Simulation summary

- PbPu(HF2)2F4 (C2/m, No. 12): r²SCAN shifted to the HSE06 gap refractive index (589 nm, 60° from c) 1.56, real part of the refractive index for E ∥ b at 589 nm 1.60, refractive index at 589 nm for light polarized at 29° to a 1.63
- silver zinc tungsten oxide (AgZn2WO6) (P2_1/c, No. 14): r²SCAN shifted to the HSE06 gap refractive index at 589 nm for light polarized at 20° to a 1.85, real part of the refractive index for E ∥ b at 589 nm 2.72, refractive index (589 nm, 49° from c) 2.82
- C38H38O4 (P-1, No. 2): r²SCAN+rVV10 shifted to the HSE06 gap refractive index (589 nm, 17° from c) 1.64, refractive index at 589 nm in a direction 48° from the b axis 1.91, refractive index at 589 nm for light polarized at 38° to a 1.98
- 1T-Li2NiO2: r²SCAN+U shifted to the HSE06 gap no(589 nm) 1.87, refractive index n in the crystallographic c direction at λ = 589 nm 1.86